According to r2SCAN+rVV10, CsK2TlBr6 (space group R3) has an electrons per atom (filled shells, Tl 6p) of 1.4, an electrons per atom (filled shells, Br 4p) of 5.5 and a band centre from the valence band top (filled shells, Br 4p) of -0.69 eV.
At the r2SCAN+U+rVV10 level, ordered Zr0.5Ti0.5I3 (space group C2/m) shows an electrons per atom (filled shells, Zr 4d) of 2.7, an electrons per atom (filled shells, Ti 3d) of 2.7, a band centre from the valence band top (filled shells, Ti 3d) of -1.28 eV, an electrons per atom (filled shells, I 5p) of 5.3 and a band centre from the valence band top (filled shells, I 5p) of -2.52 eV.
According to r²SCAN, Zr4C2SbSe (space group P-6m2) has an electrons per atom (filled shells, Sb 5p) of 3.6, a band centre from the Fermi level (filled shells, Sb 5p) of -3.28 eV, an electrons per atom (filled shells, Se 4p) of 4.6 and a band centre from the Fermi level (filled shells, Se 4p) of -4.61 eV.
At the r²SCAN level, the calcium titanium oxide Ca3Ti2O7 (space group Cmcm) shows an electrons per atom (filled shells, Ti 3d) of 2.0, a band centre from the valence band top (filled shells, Ti 3d) of -3.08 eV, an electrons per atom (filled shells, O 2p) of 5.1 and a band centre from the valence band top (filled shells, O 2p) of -1.89 eV.
According to r2SCAN+rVV10, AuSe4S2Cl2 (space group P-1) has an electrons per atom (filled shells, Cl 3p) of 5.5 and a band centre from the valence band top (filled shells, Cl 3p) of -3.05 eV.
According to r²SCAN, the Ca-Pd-In compound CaPd2In2 (space group P2_1/m) has an electrons per atom (filled shells, Pd 4d) of 9.4, a band centre from the Fermi level (filled shells, Pd 4d) of -3.02 eV, an electrons per atom (filled shells, In 5s) of 1.3, a band centre from the Fermi level (filled shells, In 5s) of -5.69 eV, an electrons per atom (filled shells, In 5p) of 2.2 and a band centre from the Fermi level (filled shells, In 5p) of -2.66 eV.
According to r²SCAN, the Cu-Zn-Ga compound Cu5ZnGa2 (space group I4/mmm) has an electrons per atom (filled shells, Cu 3d) of 9.8, a band centre from the Fermi level (filled shells, Cu 3d) of -3.51 eV, an electrons per atom (filled shells, Zn 3d) of 10, a band centre from the Fermi level (filled shells, Zn 3d) of -7.79 eV, an electrons per atom (filled shells, Ga 4s) of 1.2 and a band centre from the Fermi level (filled shells, Ga 4s) of -7.37 eV.
At the r2SCAN+rVV10 level, the calcium antimonide Ca2Sb (space group P4/nmm) shows an electrons per atom (filled shells, Sb 5s) of 1.8, a band centre from the Fermi level (filled shells, Sb 5s) of -9.65 eV, an electrons per atom (filled shells, Sb 5p) of 4.9 and a band centre from the Fermi level (filled shells, Sb 5p) of -2.80 eV.
According to r²SCAN, the Ba-Sr-Ga-Sn compound Ba2SrGa2Sn2 (space group Immm) has an electrons per atom (filled shells, Sn 5s) of 1.5, a band centre from the Fermi level (filled shells, Sn 5s) of -7.24 eV, an electrons per atom (filled shells, Sn 5p) of 3.6 and a band centre from the Fermi level (filled shells, Sn 5p) of -1.90 eV.
At the r²SCAN level, the Mn-Pd-Cu compound MnPdCu6 (space group P-6m2) shows an electrons per atom (filled shells, Mn 3d) of 5.5, a band centre from the Fermi level (filled shells, Mn 3d) of -3.53 eV, an electrons per atom (filled shells, Pd 4d) of 9.5, a band centre from the Fermi level (filled shells, Pd 4d) of -3.20 eV, an electrons per atom (filled shells, Cu 3d) of 9.8 and a band centre from the Fermi level (filled shells, Cu 3d) of -2.98 eV.
At the r²SCAN level, the Y-Zr-Pd-Al compound Y2ZrPd3Al3 (space group Amm2) shows an electrons per atom (filled shells, Al 3p) of 2.3 and a band centre from the Fermi level (filled shells, Al 3p) of -2.54 eV.
According to r2SCAN+rVV10, C18H2BrClF10 (space group P-1) has an electrons per atom (filled shells, C 2p) of 2.5, a band centre from the valence band top (filled shells, C 2p) of -5.49 eV, an electrons per atom (filled shells, H 1s) of 0.7, a band centre from the valence band top (filled shells, H 1s) of -5.85 eV, an electrons per atom (filled shells, Br 4p) of 5.0 and a band centre from the valence band top (filled shells, Br 4p) of -2.05 eV.
According to r²SCAN, the Co-Pd-Al compound CoPd2Al2 (space group Cmmm) has an electrons per atom (filled shells, Co 3d) of 8.1, a band centre from the Fermi level (filled shells, Co 3d) of -2.00 eV, an electrons per atom (filled shells, Pd 4d) of 9.4, a band centre from the Fermi level (filled shells, Pd 4d) of -3.24 eV, an electrons per atom (filled shells, Al 3p) of 2.2 and a band centre from the Fermi level (filled shells, Al 3p) of -4.31 eV.
At the r²SCAN level, Cs2AlTe3O12 (space group R-3m) shows an electrons per atom (filled shells, Te 5p) of 1.3, a band centre from the Fermi level (filled shells, Te 5p) of -5.79 eV, an electrons per atom (filled shells, O 2p) of 5.0 and a band centre from the Fermi level (filled shells, O 2p) of -2.46 eV.
According to r2SCAN+rVV10, La4SnAsS2 (space group P2/m) has an electrons per atom (filled shells, La 5d) of 2.0, an electrons per atom (filled shells, La 4f) of 0.2, a band centre from the Fermi level (filled shells, La 4f) of -2.03 eV, an electrons per atom (filled shells, Sn 5s) of 1.3, a band centre from the Fermi level (filled shells, Sn 5s) of -6.79 eV and an electrons per atom (filled shells, Sn 5p) of 2.9.
According to r2SCAN+rVV10, C8H6N4 (space group P-1) has an electrons per atom (filled shells, C 2p) of 2.8, a band centre from the valence band top (filled shells, C 2p) of -4.83 eV, an electrons per atom (filled shells, H 1s) of 0.7, a band centre from the valence band top (filled shells, H 1s) of -5.60 eV, an electrons per atom (filled shells, N 2p) of 3.2 and a band centre from the valence band top (filled shells, N 2p) of -3.96 eV.